## (0001) slab of GaN in the wurtzite structure between the LaO faces of shorted LaNiO3(001) electrodes, 8 cation planes thick, cubic perovskite LaNiO3 strained to fit the film, single domain, at the interface that the polarization points toward
r2SCAN+rVV10 results
remark: not checked against measurements; an electrode reconstructed; an interface reacted
areal density of contacts from the film's Ga to the electrode's O: 6.8 per nm²
shortest length of contacts from the film's Ga to the electrode's O: 1.85 Å
mean length of contacts from the film's Ga to the electrode's O: 1.86 Å
areal density of contacts from the film's Ga to the electrode's La: 20.5 per nm²
shortest length of contacts from the film's Ga to the electrode's La: 3.13 Å
mean length of contacts from the film's Ga to the electrode's La: 3.64 Å

## the gas-phase dissociative electron attachment e⁻ + Ni(vtms)(CO)3 → Ni(CO)3⁻ + SiMe3(vinyl), vtms: vinyltrimethylsilane
ωB97M-V//ωB97X-D3(BJ) results
remark: not checked against measurements
thermochemical threshold energy at 0 K: -0.14 eV

## bare W(110) slab, C atom (bonded to 2 H and 2 C, and to W of the surface) of intact adsorbed butanal, θ = 0.88 nm⁻²
RPBE ΔSCF on r2SCAN+rVV10 geometries results
remark: not checked against measurements
core-level C 1s binding-energy shift (relative to C bonded to 2 H and 2 C in gaseous butanal, 1.50 and 1.52 Å from its heavy neighbours, after adding the adsorbate-free surface's work function): -1.23 eV

## bulk ScF3 crystal (Pm-3m), etch reaction ScF3(s) + 2 CH3CN(g) → ScF3(CH3CN)2(g)
ωB97M-V//r2SCAN+rVV10 results
remark: only r2SCAN+rVV10 has a lab check's verdict
overall reaction energy per atom removed: 1.86 eV

## 4H-SiC (P63mc), Sc on Si's site next to Si on C's site, 4H polytype, charge 0, spin 1/2, on the quasi-cubic site of C and the quasi-cubic site of Si, about C3v symmetry, nucleus: C with 4 Si at 1.87 to 1.90 Å, 3.22 Å from the atom with the most spin, mean of 3 alike
r2SCAN on HSE06 geometries results
remark: in a test radical the isotropic part was over 25% off the all-electron value
isotropic ¹³C hyperfine coupling a: 14.8 MHz
axial ¹³C hyperfine coupling b (A∥ = a + 2b): 3.68 MHz

## La–Y co-doped polar o-phase HfO2 (Pca2_1) with La on 3.12% and Y on 3.12% of cation sites, compensated by vacancies on 1.56% of O sites, no applied stress, random alloy modelled by one Hf30LaYO63 SQS, single-domain, axis convention: 1 the longest axis, 3 parallel to P on the fluorite-referenced branch
r2SCAN+rVV10 results
remark: not checked against measurements
elastic constant C11: 388 GPa
elastic constant C22: 382 GPa
elastic constant C33: 381 GPa
elastic constant C23: 124 GPa
elastic constant C13: 115 GPa
elastic constant C12: 148 GPa

## bulk SiGe (F-43m) in which 3.12% of the silicon sites are occupied by vanadium (impurity density 7.3×10²⁰ cm⁻³), atomically ordered alloy, neutral dopants on a regular lattice, r2SCAN cell of the dopant-free crystal, SOC off
HSE06 on r2SCAN geometries results
remark: not checked against measurements
band velocity relative to the undoped band's (corrected for the array's band folding, at the Fermi surface): 0.80
spectral weight kept by the unfolded band (at the Fermi surface): 81 %
share of the band on V (at the Fermi surface): 10 %
share of the band on the replaced atom before doping (at the Fermi surface): 1.3 %

## bare, unpassivated (110) RuAl, surface Ru atom (bonded to H, 6 Al and 4 Ru; level with the adsorbate-free surface's top heavy atom) beside intact adsorbed (2,4-dimethylpentadienyl)(ethylcyclopentadienyl)ruthenium, θ = 1.00 nm⁻²
RPBE ΔSCF on r2SCAN+rVV10 geometries results
remark: its lab check passed, but had no case like this; partly dissociated, with a bond stretched by over 18%; its calibration, in a metal, may not carry over
core-level Ru 3d5/2 binding energy (from the Fermi level, calibrated to one measured line): 278.51 eV

## interstitial O near the interfaces of Hf0.5Zr0.5O2 over SiO2 on Si(001), 1.5 Å into the amorphous SiO2 from interface 3, the second interface of SiO2 with Hf0.5Zr0.5O2, bonded to 1 O + 1 Si at charge 0, bonded to 2 Si at charge -2
HISS results
remark: one site in one model; a metastable level in HSE06; not converged with the cell's size; the same calculation in HSE06 missed its lab check
transition level above valence band of Si (0/-1): 0.04 eV

## clean rutile SnO2 (110) surface, ordered monolayer of the phosphonic acid C7H9O3P (R-PO(OH)2 → RPO3H* + H*, R = benzyl, H* on a surface anion), 2.33 molecules per square nanometre, with 1 in the computational cell
rev-vdW-DF2 results
remark: this kind of calculation missed its lab check; sensitive to the slab's thickness; such changes were mostly too negative; protons moved, so the layer isn't quite the equation's product
change in work function on coating (the step in the vacuum level, with no band bending): -1.04 eV

## gaseous In(NCO)2, name: bis(isocyanato)indium
binary-encounter-Bethe (BEB) theory on G0W0 levels//ωB97X-D3(BJ) results
remark: not checked against measurements
total electron-impact ionization cross section at 70 eV: 13.1 Å²
total electron-impact ionization cross section at 100 eV: 13.4 Å²
total electron-impact ionization cross section at 200 eV: 11.4 Å²
total electron-impact ionization cross section at 500 eV: 7.18 Å²
total electron-impact ionization cross section at 1000 eV: 4.48 Å²

## pristine Cu(110) after an uptake of 8.4 Br atoms nm⁻², recoil ejection of Br from the surface, outermost surface Br, 2-fold coordinated to Cu, one run after a 3.423 eV kick straight out along the normal, lateral cell area 0.72 nm², 0 K
r2SCAN molecular dynamics results
remark: may be off, as the trajectory didn't conserve energy well
rise of the Br (at 21.04 fs): 0.59 Å
rise of the Br (at 38.76 fs): 1.03 Å
rise of the Br (at 63.13 fs): 1.56 Å
rise of the Br (at 86.88 fs): 2.01 Å
rise of the Br (at 120.6 fs): 2.54 Å
rise of the Br (at 156.47 fs): 3.01 Å

## β-Si3N4 (0001) surface with NH2 and NH densities of 6.0 and 6.0 nm⁻², respectively, reaction N-H* + Ni(iPr-amd)2 → N-Ni(iPr-amd)* + HiPr-amd (first ligand exchange; iPr-amd = N,N'-diisopropylacetamidinato), lateral cell area of 1.50 nm²
RPBE//r2SCAN+rVV10 results
remark: not checked against measurements
adsorption energy before reaction (negative if bound): 0.49 eV
reaction energy (from the separated reactants to the separated products, at the best site found): 0.62 eV
reaction energy (from the separated reactants to the adsorbed products, before desorption): 2.46 eV

## orthorhombic ZrSi2 (Cmcm, #63), vacancy-assisted nickel migration, on Zr's site, paired with a Zr vacancy, axes c < a < b
r²SCAN results
Bader charge of Ni (at the transition state): -1.11 e
magnetic moment of Ni (at the transition state): 0 μB
relaxation volume (at the transition state): 1.5 Å³
shortest Ni-Si distance (at the transition state): 2.19 Å
shortest Ni-Zr distance (at the transition state): 2.63 Å

## m-ZrO2, arsenic incorporated on the oxygen sublattice (As_O), O site with Zr coordination number 3 and average bond distance 2.09 Å, supercell moment 0 μB for charge +1, 1 μB for charge 0, metastable atomic arrangement for charge +1
r²SCAN results
remark: it has rearranged away from the named sites; one charge is never the lowest (negative U)
mass-weighted displacement ΔQ between the charge states (+1/0): 4.95 amu^½ Å
largest displacement of an atom between the charge states (+1/0): 0.49 Å

## first activated complex formed as HF splits the silicon–oxygen bond of Si(OH)F2-OSiH3 (a cluster mimicking SiO2) in aqueous solution, 4 further explicit waters, etchant at 1 mol/L, associative path; at this point: Si-F forms and H transfer
ωB97M-V/SMD//B3LYP-D4 results
Si-O Wiberg bond order (bond to the leaving group): 0.75
intrinsic atomic orbital charge on the central Si: 2.03 e
intrinsic atomic orbital charge on the leaving O: -1.02 e
Si-F Wiberg bond order (forming bond): 0.17

## the reaction SiClI3* → SiClI2* + I* on Co/Si-terminated CoSi2(110)
harmonic transition-state theory on r2SCAN+rVV10//rev-vdW-DF2 results
remark: the same calculation in rev-vdW-DF2 missed its lab check on barriers
log10 of the forward rate constant in s⁻¹ (200 °C): 10.9
log10 of the forward rate constant in s⁻¹ (300 °C): 11.3
log10 of the forward rate constant in s⁻¹ (400 °C): 11.6
log10 of the backward rate constant in s⁻¹ (300 °C, per site at unit coverages): -3.9
log10 of the reaction probability per collision from the gas (300 °C): 0.0

## added carbon atom in amorphous WN, mean value for the set of cells
r²SCAN results
remark: not checked against measurements; a most stable site has a host atom moved to another place, and a lower one may have been missed; a lower path may have been missed; a cell of the glass isn't fully settled; the settled glass's own saddles weren't calculated, which makes the barrier unsure; an unconverged hop may be higher; a learned potential made the glass
zero-point correction to the activation energy of diffusion: -0.03 eV

## adsorbate-free Ir(111) surface, ordered monolayer of the carboxylic acid C5H10O2 (R-COOH → RCOO* + ½ H2, R = butyl), 5.24 molecules per square nanometre, with 1 in the computational cell
BEEF-vdW on rev-vdW-DF2 geometries results
remark: not checked against measurements; a thicker slab probably binds a little more strongly
reaction energy per molecule (from the uncoated surface and the gas, negative if favourable): -0.63 eV

## TiN(111)/o-Hf0.5Zr0.5O2/TiN(111) heterostructure with extra O at an areal density of 5.6 nm⁻², O atom (bonded to 1 Al at 1.78 Å, 1 Hf at 2.10 Å and 1 Zr at 2.22 Å; bonded to the added Al; 3.7 Å into the orthorhombic Hf0.5Zr0.5O2 from the electrode's outer plane that the polarization points away from) at Al on Zr's site (3.1 Å into the orthorhombic Hf0.5Zr0.5O2 from the electrode's outer plane that the polarization points away from) in a stack
LAK ΔSCF on r2SCAN geometries results
remark: atoms' shifts narrowly missed their lab check; one small model of the interface; the oxide has a head-to-head domain wall; the shift's zero is unsure by a few tenths of an eV
core-level O 1s binding-energy shift (relative to the mean line 3 to 5.5 Å from the metal in the orthorhombic Hf0.5Zr0.5O2 without the defect): -0.29 eV

## the gas-phase dissociation Mg(OH)(dmap) → Mg(OH) + dmap, dmap: 1-dimethylamino-2-propoxo
r2SCAN-D4//ωB97X-D3(BJ) results
remark: not checked against measurements
bond dissociation energy at 0 K: 4.43 eV

## isolated Pd adatom at the A-type step (square microfacet) of Hf(0001)
transition-state theory on PBEsol results
remark: the same calculation in r2SCAN+rVV10 missed its lab check on barriers; the prefactor is assumed, and may be tenfold off
rate per path of descending the step by exchange (25 °C): 0.0014 s⁻¹
rate per path of descending the step by exchange (100 °C): 1.6 s⁻¹
rate per path of descending the step by exchange (250 °C): 5000 s⁻¹
rate per path of descending the step by exchange (400 °C): 430000 s⁻¹

## adsorbed Ru monomer at a type-B step (triangular microfacet) on Ag(111)
GGA-PBEsol results
remark: the same calculation in r2SCAN+rVV10 missed its lab check on barriers; the adatom is metastable, as it's lower once it enters or rearranges the surface
hopping barrier on the upper terrace: 0.028 eV
hopping barrier along the step's foot: 0.500 eV
barrier for descending the step by a hop, from its upper edge: 0.802 eV
Ehrlich-Schwoebel barrier by a hop (descent saddle less terrace saddle): 0.718 eV
barrier for descending the step by exchange, from its upper edge: 0.002 eV
Ehrlich-Schwoebel barrier by exchange (descent saddle less terrace saddle): -0.082 eV

## tetragonal TiAlN2 (I4_1/amd, #141), antimony incorporated on the nitrogen sublattice (Sb_N), atomically ordered alloy
optB86b-vdW on r2SCAN geometries results
remark: not checked against measurements
solution energy (against bulk Sb and N2): 12.21 eV

## bare Al(111) slab, surface Al atom (bonded to 9 Al, and to O and N of the adsorbate; 0.2 Å above the adsorbate-free surface's top heavy atom) beside intact adsorbed NO, θ = 0.91 nm⁻²
RPBE ΔSCF on r2SCAN+rVV10 geometries results
remark: its lab check passed, but had no case like this; at best metastable, as a reacted form is lower
core-level Al 2p3/2 binding energy (from the Fermi level, calibrated to one measured line): 72.92 eV
core-level Al 2p3/2 binding-energy shift (relative to the substrate's own line): 0.28 eV

## amorphous In-Ga-Zn oxide (In:Ga:Zn = 1:1:2), O atom (neighbours Ga at 1.84 Å (which has 4 O), Ga at 1.85 Å (4 O), Zn at 2.01 Å (4 O)), defect-free, quenched sample 7, 1 eV broadening, energy scale calibrated to ZnO's measured peak
r2SCAN with a full core hole results
remark: not checked against measurements; a learned potential made the glass
peak cross-section of the O K-edge absorption (1st of 4 peaks): 1.14 Mb
peak cross-section of the O K-edge absorption (2nd of 4 peaks): 1.03 Mb
peak cross-section of the O K-edge absorption (3rd of 4 peaks): 0.41 Mb
peak cross-section of the O K-edge absorption (4th of 4 peaks): 0.42 Mb

## non-crystalline In–Ga–Zn oxide with [In]:[Ga]:[Zn] = 3:2:1, Zn atom (neighbours O at 1.83, 1.91 and 2.05 Å; nearest metal Ga at 3.13 Å; 2.4 Å from the defect) at an O vacancy (charge +2; the missing O was bonded to 2 In, 1 Ga and 1 Zn; nearest metals In at 2.3 Å, In at 2.3 Å, Ga at 2.3 Å, Zn at 2.4 Å and Ga at 3.6 Å)
HSE06 ΔSCF on r2SCAN geometries results
remark: not checked against measurements; a learned potential made the glass; includes a lasting rearrangement of the glass; without the cell's charged background, about 0.2 eV higher per unit of positive charge
core-level Zn 2p binding-energy shift (relative to its element's mean in the defect-free film): 1.40 eV

## GaP (F-43m) with Mg on 1.56% of the Ga sites (3.9×10²⁰ cm⁻³), periodic array of neutral dopants, at the undoped r2SCAN lattice, no spin-orbit coupling
LAK on r2SCAN geometries results
remark: not checked against measurements
calculated band gap of the undoped host: 2.251 eV

## single-silanol-terminated (101) surface of α-cristobalite SiO2 with a hydroxyl density of 4.9 nm⁻², etch step (*O)2SiCl2 + HCl(g) → (*O)SiCl3 + *OH (HCl breaking the Si-O back bond; once the site has reacted with 1 HCl), 1.63 nm² slab model
HSE06-D3(BJ)//r2SCAN+rVV10 with a ωB97M-V cluster correction results
remark: not checked against measurements
adsorption energy before reaction (negative if bound): -0.43 eV
reaction energy (from the separated reactants to the product): 0.73 eV

## amorphous Y2Si2O7, one Ne atom, at one cell's lowest site, centred 2.56 Å from the nearest atom of the undisturbed glass, closest contact Ne to O 2.64 Å, at rest
r2SCAN+rVV10 results
remark: a learned potential made the glass
Bader charge of Ne: -0.04 e
largest displacement of an atom of the glass: 0.13 Å
strain energy of the glass: 0.02 eV

## α-quartz GeO2 (P3121), P on Ge's site, charge +1, C2 symmetry, local vibrational mode: the 8th highest of 9, in a phonon gap
r²SCAN results
share of the mode's kinetic energy (on an O 1.54 Å from the defect's P, the highest in share of 4 such): 0.26
share of the mode's kinetic energy (on an O 1.54 Å from the defect's P, the 2nd highest in share of 4 such): 0.22
share of the mode's kinetic energy (on the defect's P): 0.12
share of the mode's kinetic energy (on an O 1.54 Å from the defect's P, the 3rd highest in share of 4 such): 0.10
share of the mode's kinetic energy (on an O 1.54 Å from the defect's P, the 4th highest in share of 4 such): 0.08

## gas-phase ligand exchange Ir(acac)(cod) + Al(CH3)3 → Ir(CH3)(cod) + Al(acac)(CH3)2, acac: acetylacetonate, cod: 1,5-cyclooctadiene
PW6B95-D3(BJ)//ωB97X-D3(BJ) results
remark: not checked against measurements; a lower saddle may exist
transition-state enthalpy at 298 K (relative to the separated reactants, singlet path, step 1 of 2): -53.0 kJ/mol